Simulation summary

| crystal | space group | system | method | remark | result |
|---|---|---|---|---|---|
| baddeleyite-type NbNO | - | +3% strain along [001], no Poisson relaxation | PBE | doubtful | strain energy Es 11.77 meV atom⁻¹ |
| Mg2ZnO3 | P3m1 | -2.4% biaxial strain in the (0001) plane, other dimensions held | rigid-ion Morse (force field) | - | strain energy Es 13.97 meV atom⁻¹; direction-averaged in-plane stress σip (positive for tension) -8.270 GPa |